First-principles data

Crystal	System	Method	Remark	ΔE$_{seg}$ (bulk Ru substitutional reference, negative = exothermic segregation) [eV]
Zn at the (20-21)[1-210] symmetric tilt grain boundary in hcp Ru	substituting for Ru 2.4 Å from the boundary plane, one solute atom per 0.72 nm²	r2SCAN	this method missed its lab check	-0.12